Simulation summary

With LDA, we obtain for a single layer of SnS-type SnTe (biaxial strain of +2%, optimized from a polar starting geometry) (remark: not checked against measurements) a 2D stress along the armchair axis (positive if tensile) of 1.18 N/m and a 2D stress along the zigzag axis (positive if tensile) of 1.35 N/m.
Calculations on a single layer of SnS-type GeS (ε_zigzag = -2%, armchair axis fixed, relaxed from a polar configuration) with r2SCAN+rVV10 (remark: not checked against measurements) yield a 2D stress along the armchair axis (positive if tensile) of -0.41 N/m and a 2D stress along the zigzag axis (positive if tensile) of -1.17 N/m.